Formula  Space group  Method  Volume [Å³ per atom]
Ti2TaVN2  No. 99  DFT (PBEsol)  11.7
HfTa2SiC4  No. 156  DFT (PBEsol)  13.4